DFT results

fluorite-type cobalt disilicide, Nb_Si, sublattice concentration 1/16
functional: r²SCAN
density of states N(E) averaged over approximately E_F ± 0.4 eV: 0.367 states/eV per atom

PdSi2P3 (#44), S_P (next to 2 Pd and 2 Si), sublattice concentration 1/15
functional: r²SCAN
unit-cell edge length a: 3.569 Å
b-axis lattice constant: 11.26 Å
lattice parameter c: 5.471 Å
average bond length at the dopant site (4 nearest neighbors): 2.311 Å
relative change in volume per atom: -0.002 %

Sr2SnO4 (P42/ncm)
functional: MS0
remark: doubtful: it includes the strain energy of another functional's geometry
E_f: -2.59 eV per atom

ordered SnS0.5Se1.5 (#8), nanosheet, 2-layer slab
functional: rVV10
remark: doubtful
EA: 5.49 eV

CsAgC2 (P42/mmc)
functional: DD-RSH-CAM
theoretical largest energy gap near the Fermi level: 4.917 eV
theoretical ε(lowest unoccupied) − ε(highest occupied): 4.917 eV

CoGa2 (Fddd), Ni substituting for Co, 1 in 12
functional: HSE06
remark: doubtful: it includes the strain energy of another functional's geometry
substitution energy E_sub: -1.02 eV

Ag2HfCl6 (P-31m), sheet, 4 layers
functional: rVV10
VBM depth below vacuum: 6.96 eV

rubidium thallium cadmium selenide (RbTlCdSe2) (#12), (010) surface plane, 4.4 Å thick film
functional: HISS
remark: doubtful: it includes the strain energy of another functional's geometry
specific surface energy: 0.25 J/m2

strontium calcium cobalt nitride (SrCaCo4N4) (#97)
functional: r²SCAN
V/N: 14.4 Å^3/atom

Cr (Im-3m), (311) surface, 8.9 Å film
functional: MACE-MPA-0 (machine-learned potential)
specific surface energy: 3.69 J/m2
measured: Cr (bcc, Im-3m): mean surface energy = 2.2 J/m²

Sc-Zr-Ir-Ag compound ScZrIrAg (#216)
functional: PBEsol
density of states N(E) averaged over approximately E_F ± 0.2 eV: 0.800 states/eV per atom
average Fermi velocity: 3.467 10⁵ m/s
G_Hill: 35.59 GPa
Young's modulus (Voigt–Reuss–Hill average): 98.93 GPa
C11: 178.6 GPa
C12: 135.5 GPa

In-Sn-Bi compound InSnBi (#216)
functional: LDA
remark: doubtful: it includes the strain energy of another functional's geometry
E_f: 0.12 eV per atom

strontium yttrate (SrY2O4) (#63), Ca_Sr, sublattice concentration 1/4
functional: PBEsol
substitution energy E_sub: -0.07 eV

Mg3WPt12 (P4/mmm), neutral Pt vacancy (site 2 of 5), 32-atom cell
functional: r2SCAN+SOC
density of states N(E) averaged over approximately E_F ± 0.4 eV: 0.645 states/eV per atom

TiNb2Ge6 (C222), neutral Ge vacancy (next to 5 Ge, 4 Nb and 1 Ti), 36-atom cell
functional: r²SCAN
average outward displacement of the defect's nearest neighbors: -0.040 Å
maximum host-atom displacement: 0.240 Å

sodium fluoride (NaF3) (#166)
functional: vdW-DF2
wavenumber of the lowest-lying optical phonon at the Brillouin zone centre (negative if imaginary): 165.6 1/cm

NbSn2Se5S (#8)
functional: PET-OMAD-S (machine-learned potential)
remark: doubtful: it includes the strain energy of another functional's geometry
ΔH_mix relative to NbSn2S6 (C2/m) and NbSn2Se6 (C2/m): -3.846 meV per atom

Ca2Ni4InSb3 (C222)
functional: PBEsol
density of states N(E) averaged over approximately E_F ± 0.4 eV: 0.548 states/eV per atom

indium gallium phosphide (In2GaP3) (#146), P_Ga^{0} (site 2 of 2), supercell of 24 atoms
functional: HISS
theoretical largest energy gap near the Fermi level: 0.765 eV
theoretical ε(lowest unoccupied) − ε(highest occupied): 0.765 eV

PtZn4Ag4 (Cm)
functional: PBEsol
remark: doubtful: the cell and its end members may not have kept one structure
ΔH_mix relative to PtZn8 (I4/mmm) and PtAg8 (I4/mmm): -53.75 meV per atom

Ba3SrCu2As2O2 (#6)
functional: PBEsol
directionally averaged hole effective mass (harmonic mean): 0.334 m₀
G_Hill: 29.91 GPa
Young's modulus (Voigt–Reuss–Hill average): 75.90 GPa
max. Γ phonon freq. (computed cell): 413.7 1/cm
ΔH_mix relative to Ba2CuAsO (P21/m) and Sr2CuAsO (P21/m): 13.08 meV per atom
VRH Poisson's ratio: 0.269

ordered In0.875Al0.125P (#42), Li_i^{0}, supercell of 32 atoms
functional: r²SCAN
maximum host-atom displacement: 0.083 Å

Ga3Al2P3Sb2 (11-20) surface (#160), 4.0 Å thick film
functional: PBEsol
theoretical minimum direct band gap: 1.770 eV

dibarium silicide (Ba2Si) (#62), (001) surface plane, 19.9 Å thick film
functional: optB88-vdW
remark: doubtful: it includes the strain energy of another functional's geometry
specific surface energy: 0.51 J/m2